Computed values

SnGeSi2O8 [#35] was studied in DFT-PBE, where its hole mass (harmonic mean over directions) equals 1.513 m_e.

Within DFT-PBE, Pb4S2SeTe [#6] (+2.25% biaxial strain in (100), no Poisson relaxation) is found to have a hole mass (harmonic mean over directions) of 0.407 m_e.

Within rev-vdW-DF2, ordered W0.5Mo0.5Se2 [#187] (-1% (0001) biaxial strain) is found to have a hole mass (harmonic mean over directions) of 1.029 m_e, an energy relative to the unstrained cell of 2.973 meV/atom and a mean in-plane stress, positive in tension of -2.262 GPa.

K2TaNbO6 [R3m] (-2.25% biaxial strain in the (0001) plane, other dimensions held) was studied in DFT-r2SCAN (remark: doubtful), where its hole mass (harmonic mean over directions) equals 1.404 m_e.

LaZrNO2 [#24] (lattice parameters set to LaTiNO2 values) was studied in DFT-PBEsol (remark: doubtful), where its hole mass (harmonic mean over directions) equals 1.045 m_e.

the sodium indium sulfide NaIn5S8 [#216] was studied in DFT-PBE (remark: doubtful), where its hole mass (harmonic mean over directions) equals 1.155 m_e.

hexagonal Ge2Sb2Te5 [P-3m1] was studied in rev-vdW-DF2 (remark: doubtful: the gap is so narrow that the bands may be inverted), where its hole mass (harmonic mean over directions) equals 0.040 m_e.

Within DFT-PBEsol, AlInO3 [R3c] is found to have a hole mass (harmonic mean over directions) of 2.707 m_e.

Ge3N4 [P31c] (-2.25% uniaxial strain along [1-100]) was studied in DFT-PBEsol (remark: doubtful), where its hole mass (harmonic mean over directions) equals 1.380 m_e and its energy relative to the unstrained cell equals 4.734 meV/atom.

TiSn2S5Se [#156] was studied in r2SCAN+D3(BJ), where its hole mass (harmonic mean over directions) equals 0.565 m_e.

ScB7N8 [#8] was studied in PBE+D3(BJ) (remark: doubtful), where its hole mass (harmonic mean over directions) equals 1.507 m_e.

Ca2BiCl [P3m1] was studied in DFT (LDA) (remark: doubtful), where its hole mass (harmonic mean over directions) equals 0.659 m_e.

Mg4GeSiO8 [#156] was studied in DFT (LDA), where its hole mass (harmonic mean over directions) equals 3.703 m_e.

Within PW91, LS2 (Li2Si2O5) [#37] (remark: doubtful) is found to have a hole mass (harmonic mean over directions) of 3.777 m_e.

Within DFT-r2SCAN, Sr2HfSnO6 [P4/mmm] (at 5 GPa) (remark: doubtful) is found to have a hole mass (harmonic mean over directions) of 1.318 m_e.

hexagonal InGaO3 [P63/mmc] was studied in GLLB-SC, where its hole mass (harmonic mean over directions) equals 1.696 m_e.